Simulation summary

| Crystal | Symmetry | Case | Theory | Result |
|---|---|---|---|---|
| CdSnO3 | R-3c | -2% biaxial strain in the (0001) plane | r²SCAN | strain normal to the (0001) plane 2.091 % |
| NaBa2PtO6 | P4/mmm | - | SevenNet-0 (machine-learned potential) | formation energy -1.32 eV/atom |
| intermetallic PtRu | R-3m | - | HSE06 | density of states within about 0.2 eV of the Fermi level 0.908 states/eV per atom; mean Fermi velocity 6.395 10⁵ m/s |
| Ti2InTe4 | P2/m | - | HSE06 | computed band gap 0.00 eV |
| intermetallic Mg4LaAl3 | P4/mmm | (100) biaxial strain, ε = -2% | r²SCAN | lattice constant c 8.941 Å; density 2.804 g/cm³; mean distance to the nearest neighbour 2.790 Å; shortest distance from Al to its first shell of neighbours 2.457 Å; longest distance from Al to its first shell of neighbours 2.808 Å; strain normal to the (100) plane 1.312 % |
| intermetallic WAgCoCu | F-43m | - | PBEsol+SOC | largest orbital moment on one atom, in size 0.060 μB |
| tin bismuth selenide (Sn3Bi2Se6) | P-31m | - | r²SCAN | computed band gap 0.00 eV |
| Pb3Zn3Se5Te | P3m1 | - | HSEsol | computed smallest direct gap 1.332 eV |
| Cu2HgSnTe4 | I-42m | -2.4% uniaxial strain along [001] | PET-OMat-S (machine-learned potential) | energy relative to the unstrained cell 1.498 meV/atom; uniaxial stress, positive in tension -0.626 GPa |
| HfMo2S8 | P-3m1 | - | rev-vdW-DF2 | formation energy -0.59 eV/atom |
| calcium palladium silicide (CaPdSi3) | Cmmm | - | HSE06 | computed band gap 0.00 eV |
| Al4GaNP4 | Imm2 | -2% uniaxial strain along [001] | HSE06@PBE | computed band gap 1.36 eV |
| SPF3 | Pnma | - | rev-vdW-DF2 | formation energy -0.78 eV/atom |
| LiAl2 | Fm-3m | - | HSEsol | density of states within about 0.2 eV of the Fermi level 0.303 states/eV per atom; mean Fermi velocity 13.34 10⁵ m/s |
| K2MnI6 | Fm-3m | - | vdW-DF2 | largest spin moment on one atom 3.341 μB |
| PtPdGeSi | Pm | -2% uniaxial strain parallel to [001] | PBEsol | computed band gap 0.00 eV |